| compound | symmetry | case | theory | remark | result |
|---|---|---|---|---|---|
| CrAs2F | P-1 | - | DFT (r2SCAN) | - | energy above hull 185 meV/atom; cohesive energy 3.51 eV/atom; states at Fermi level 0.20 per eV per atom; unenhanced Sommerfeld coefficient 1.88 mJ/(mol K²); density 5.00 g/cm³ |
| Ni$_{2}$Pd$_{3}$Pt | C2/m, No. 12 | - | r2SCAN+SOC | - | orbital moments (spins along [−0.30 0 1], Pt) 0.113 μB; orbital moments (spins along b, Pt) 0.111 μB |
| AgAu$_{6}$Ba$_{2}$Bi | C2/m, No. 12 | - | DFT (r2SCAN) | - | field gradient's asymmetry (Ba) 0.19 |
| MnPtTe$_{4}$ | C2/m, No. 12 | - | r2SCAN+rVV10 | - | field gradient Vzz (Pt) -4.16 ×10²¹ V/m²; field gradient's asymmetry (Pt) 0.94 |
| MnS$_{5}$Sr$_{2}$Zr | Cmc2$_{1}$, No. 36 | - | DFT (r2SCAN) | - | rms displacement at 298 K (Sr, a) 0.090 Å; rms displacement at 298 K (Sr, b) 0.113 Å; rms displacement at 298 K (Sr, c) 0.132 Å; rms displacement at 298 K (Mn, a) 0.105 Å; rms displacement at 298 K (Mn, b) 0.131 Å; rms displacement at 298 K (Mn, c) 0.110 Å |
| Zr3RhPt2ZnAl2 | Amm2 | - | DFT (r2SCAN) | - | field gradient's asymmetry (Al) 0.27 |
| CoNi$_{2}$PtSc$_{4}$ | R$\bar{3}$m, No. 166 | - | DFT (r2SCAN) | - | field gradient Vzz (Pt) -3.16 ×10²¹ V/m² |
| Ba$_{2}$BiInS$_{5}$ | Cmc2$_{1}$, No. 36 | - | r2SCAN+SOC | - | undoped Seebeck coefficient (b, 900 K) -32 μV/K |
| InPd$_{6}$Pt | C2/m, No. 12 | - | DFT (r2SCAN) | - | width of hyperbolic range 0.00 eV |
| Co3RhPt4 | Pmma | - | r2SCAN+SOC | - | orbital moments (spins along c, Rh) 0.071 μB; orbital moments (spins along a, Rh) 0.049 μB |
| Ag2TiF6 | P42/mnm | Nb on Ti's site, in the growth that favours it most | r2SCAN with HSE06 band edges | further charges may be stable | formation energy with Fermi level in mid gap 1.04 eV |
| Bi$_{2}$Ca$_{8}$Ir | C2/m, No. 12 | - | DFT (r2SCAN) | - | mean Bader charge (Ca) 1.13 e; mean Bader charge (Ir) -4.29 e; mean Bader charge (Bi) -2.37 e |
| CuKO | I4/mmm, No. 139 | mobile holes (h⁺) | HSE06+SOC | - | Seebeck coefficient at 900 K (doping 1e+18 per cm³) 838 μV/K; Seebeck coefficient at 900 K (doping 1e+19 per cm³) 639 μV/K; Seebeck coefficient at 900 K (doping 1e+20 per cm³) 441 μV/K; Seebeck coefficient at 900 K (doping 1e+21 per cm³) 246 μV/K |
| BiO$_{6}$SbTi | P$\bar{3}$1c, No. 163 | evaluated at temperature T = 300 K | DFT (r2SCAN) | - | lattice thermal conductivity 2.1 W/(m K); isotopically pure lattice thermal conductivity 2.1 W/(m K); lattice thermal conductivity in 100 nm grains 1.9 W/(m K); lattice thermal diffusivity 0.84 mm²/s; heat capacity weighted anharmonic linewidth percent of frequency 4.0 |
| a-Se$_{77}$As$_{13}$Sb$_{10}$ | - | - | r2SCAN+D3 | a learned potential made the glass; the network and its density may be an artifact of the potential | formation energy -0.008 eV/atom |
| VPt3 | Pm-3m | - | DFT (r2SCAN) | - | lowest plasmon 22.03 eV |
| AsMg$_{2}$P$_{3}$Si$_{2}$ | C2, No. 5 | - | DFT (r2SCAN) | - | hole polaron mass 0.49 m_e |
| spinel FeO$_{4}$V$_{2}$ | - | - | r2SCAN0 | - | calculated band gap 3.25 eV |
| Ga$_{2}$N$_{4}$Sr$_{5}$ | Cmce, No. 64 | - | DFT (r2SCAN) | - | field gradient Vzz (Ga) 13.7 ×10²¹ V/m²; field gradient's asymmetry (Ga) 0.54; quadrupole coupling size (Ga) 56.6 MHz; highest NQR line (Ga) 29.6 MHz |
| ZrSnTe4 | Cmc21 | holes | r2SCAN+SOC | The undoped crystal's own electrons and holes change the coefficient by 10 μV/K or more up to 10¹⁹ per cm³ at 600 K and up to 10²⁰ at 900 K, and the second set's often at heavier doping and lower temperature too. Those values hang on the gap, and on giving electrons and holes the same relaxation time. r2SCAN usually makes a gap too narrow. HSE06 gives these bands a gap of 0.50 eV | Seebeck coefficient at 300 K (doping 1e+21 per cm³) 27 μV/K |
| HgInNa | P$\bar{6}$m2, No. 187 | - | DFT (r2SCAN) | - | field gradient Vzz (Hg) 34.3 ×10²¹ V/m²; field gradient's asymmetry (Hg) 0.00 |
| PrIrIn$_{5}$ | P4/mmm | - | DFT (r2SCAN) | - | field gradient Vzz (Ir) 2.50 ×10²¹ V/m²; field gradient's asymmetry (Ir) 0.00; quadrupole coupling size (Ir) 49.2 MHz; highest NQR line (Ir) 24.6 MHz |
| CdCu$_{2}$S$_{2}$Se$_{2}$Si | Fmm2, No. 42 | - | HSE06+SOC | - | undoped conductivity over relaxation time (900 K) 6.4e-05 ×10¹⁸ per Ω m s |
| Cl$_{5}$Cs$_{6}$ | C2/m, No. 12 | - | r2SCAN+rVV10 | - | electrons per atom (filled shells, Cs 5p) 6.0; band centre from the valence band top (filled shells, Cs 5p) -10.58 eV; electrons per atom (filled shells, Cl 3p) 5.8; band centre from the valence band top (filled shells, Cl 3p) -4.98 eV |